vdW-DF3-opt2 gives Co₂ZrP₂ (space group P3̄m1) a DOS within ~0.2 eV of E_F of 0.836 states/eV per atom.